Simulation summary

Formula & Case & Method & Remark & Result \\
\hline
Ge(111), each top Ge atom capped by one H, after adsorption of 4.8 H nm⁻² & cell area 1.25 nm² & r²SCAN+rVV10 & a rebuilt layer, which a real surface needn't reach; from a provisional projection & mean ICOHP in the starting surface of the germanium–germanium back bonds that remain intact, surface Ge subsequently bonded to 1 added H -5.27 eV; avg. ICOHP (Ge–Ge back bonds, intact), after modification, surface Ge bound to 1 added H -5.34 eV \\
initially bare rutile GeO2(110), after adsorbing 1.9 HCl per nm² & 1.07 nm² cell & r²SCAN+rVV10 & from a provisional projection; sensitive to the slab's thickness & initial-state average ICOHP of the back bonds to Ge left unbroken, for surface O that gains 1 added H neighbors -7.64 eV; post-modification mean ICOHP of surviving back bonds to Ge at surface O bonded to 1 added H -5.24 eV \\